First-principles data

When SeSn2TaTe7V (Pm) (at 2 gigapascals) is calculated with HSE06+D3(BJ), the electronic density of states near the Fermi level (within about 0.4 eV) is 0.295 states/eV per atom.